Calculated properties

* AgAu2Al2 (space group P-1, no. 2): r2SCAN ΔHf -0.25 eV per atom
* La2Au (space group C2/m, no. 12): r2SCAN ΔHf -0.59 eV per atom
* Tl2MgVF6 (space group Fm-3m): r²SCAN+U ΔHf -2.85 eV per atom
* Na2NpSbTe4 (space group P2/m, no. 10): r²SCAN+rVV10 ΔHf -0.93 eV per atom
* RbAc(SeO3)2 (space group Cc, no. 9): r2SCAN ΔHf -1.93 eV per atom
* Ti5WIn2 (space group I4/mmm): r2SCAN ΔHf -0.19 eV per atom
* Ca2Pd5Ga2Al (space group P4/mbm, no. 127): r2SCAN ΔHf -0.75 eV per atom
* AgMgF3 (space group Pnma, no. 62): r2SCAN ΔHf -2.78 eV per atom
* rock-salt HoTe (space group Fm-3m): r²SCAN+rVV10 ΔHf -1.50 eV per atom
* NaInSiF6 (space group P312, no. 149): r2SCAN ΔHf -3.02 eV per atom
* Y2ZnGa (space group Fm-3m, no. 225): r2SCAN ΔHf -0.55 eV per atom
* ScMo2Fe9 (space group R-3m, no. 166): r2SCAN ΔHf 0.09 eV per atom
* Rb4Ce3SmS8 (space group R-3m, no. 166): r²SCAN+rVV10 ΔHf -2.13 eV per atom
* Pt4AuZn5 (space group P4/mmm, no. 123): r2SCAN ΔHf -0.55 eV per atom
* Ba2Pd12Sn7 (space group P-3, no. 147): r2SCAN ΔHf -0.57 eV per atom
* SrAgF4 (space group I41/a): r2SCAN ΔHf -2.71 eV per atom